DFT-HSE06 run on SrZn₂AlSi [I4mm, No. 107] finished: density of states within about 0.2 eV of the Fermi level = 0.190 states/eV per atom
DFT-r2SCAN run on ordered BaRhSi₁.₅Ge₁.₅ [C2, No. 5], uniaxial strain ∥ [001]: -0.75% finished: density of states within about 0.2 eV of the Fermi level = 0.400 states/eV per atom, energy relative to the unstrained cell = 0.442 meV/atom, uniaxial stress, positive in tension = -0.889 GPa
WC run on Sc₃GeS₂ [P3̄m1, No. 164] finished: density of states within about 0.2 eV of the Fermi level = 0.401 states/eV per atom
WC run on BaAl4 [I4/mmm] finished: density of states within about 0.2 eV of the Fermi level = 0.278 states/eV per atom
r²SCAN-L run on ordered Hf₀.₅Ti₀.₅SeTe [P3m1, No. 156], -2% isotropic strain within the (0001) plane finished: density of states within about 0.2 eV of the Fermi level = 0.311 states/eV per atom
DFT-r2SCAN run on Y₂CuAl [Fm3̄m, No. 225] finished: density of states within about 0.2 eV of the Fermi level = 0.667 states/eV per atom, mean Fermi velocity = 3.220 10⁵ m/s
DFT-HSE06 run on Zr₃NbAg₂ [P4/mmm, No. 123], using the Zr₃NbPd₂ cell parameters finished: density of states within about 0.2 eV of the Fermi level = 0.894 states/eV per atom
DFT-PBEsol run on Ag₃SbTe₄ [I4̄2m, No. 121] finished: density of states within about 0.2 eV of the Fermi level = 0.297 states/eV per atom, shear modulus (Hill average) = 11.45 GPa, Young's modulus (Hill average) = 31.78 GPa, elastic constant C11 = 57.12 GPa, elastic constant C12 = 42.87 GPa, elastic constant C13 = 42.67 GPa
DFT-r2SCAN run on ZnAg [P3̄m1, No. 164] finished: density of states within about 0.2 eV of the Fermi level = 0.264 states/eV per atom, mean Fermi velocity = 10.38 10⁵ m/s, Drude plasma energy (mean over directions) = 8.236 eV, Drude plasma energy (in the basal plane) = 7.953 eV, Drude plasma energy (along c) = 8.775 eV, resistivity times mean free path, ρλ (mean over directions) = 9.528 10⁻¹⁶ Ω m²
DFT-PBEsol run on IrAl₅ [Pmmm, No. 47] finished: density of states within about 0.2 eV of the Fermi level = 0.372 states/eV per atom
HSE06+D3(BJ) run on HfMoS₃Te [P3m1, No. 156] finished: density of states within about 0.2 eV of the Fermi level = 0.446 states/eV per atom
r²SCAN+D3(BJ)+SOC run on W2AuPd3 [Pmm2], +2.4% uniaxial strain along [001], other dimensions held finished: density of states within about 0.2 eV of the Fermi level = 0.527 states/eV per atom, energy relative to the unstrained cell = 11.25 meV/atom, uniaxial stress, positive in tension = 9.546 GPa
r²SCAN+SOC run on Cu₅Ge [R32, No. 155] finished: density of states within about 0.2 eV of the Fermi level = 0.274 states/eV per atom
vdW-DF3-opt2 run on MoB₂ [I4₁/amd, No. 141] finished: density of states within about 0.2 eV of the Fermi level = 0.438 states/eV per atom
DFT-r2SCAN run on YRh₂NiB [P4/mmm, No. 123], uniaxial strain ∥ [100]: +2% finished: density of states within about 0.2 eV of the Fermi level = 0.062 states/eV per atom, energy relative to the unstrained cell = 4.725 meV/atom, uniaxial stress, positive in tension = 5.366 GPa
DFT-r2SCAN run on TaZr₂W₃C₃ [P3m1, No. 156] finished: density of states within about 0.2 eV of the Fermi level = 0.412 states/eV per atom
DFT-HSE06 run on Co₂NiGe₂ [R3m, No. 160], uniaxial strain ∥ [112̄0]: -0.8% finished: density of states within about 0.2 eV of the Fermi level = 0.337 states/eV per atom, energy relative to the unstrained cell = 0.444 meV/atom, uniaxial stress, positive in tension = -1.455 GPa
DFT-PBEsol run on Rb2NaZnF6 [Fm-3m] (remark: doubtful: the average over energy may be far from the value at the Fermi level itself, and can even change the other way) finished: density of states within about 0.2 eV of the Fermi level = 0.855 states/eV per atom
HSEsol run on Nb₄Al₃ [P6/mmm, No. 191] finished: density of states within about 0.2 eV of the Fermi level = 0.611 states/eV per atom
AM05 run on Ca₂Pt₃Au [R3̄m, No. 166] finished: density of states within about 0.2 eV of the Fermi level = 0.616 states/eV per atom
AM05 run on Cr3Si-type Nb₃Rh, biaxially strained by +1.5% in the (001) plane, cell otherwise fixed finished: density of states within about 0.2 eV of the Fermi level = 0.772 states/eV per atom, energy relative to the unstrained cell = 11.88 meV/atom, mean in-plane stress, positive in tension = 7.462 GPa
DFT (LDA) run on MoV₂S₆ [R3̄, No. 148], uniaxially strained by +2.4% along [112̄0], zero transverse strain finished: density of states within about 0.2 eV of the Fermi level = 0.594 states/eV per atom, energy relative to the unstrained cell = 6.280 meV/atom, uniaxial stress, positive in tension = 4.684 GPa
DFT-r2SCAN run on Sn₃NbGa₂N₂ [P3m1, No. 156] finished: density of states within about 0.2 eV of the Fermi level = 0.411 states/eV per atom
MS-PBEl run on Hf2RuCu [Fm-3m], +1.6% uniaxial strain along [110], other dimensions held finished: density of states within about 0.2 eV of the Fermi level = 0.697 states/eV per atom, mean Fermi velocity = 3.719 10⁵ m/s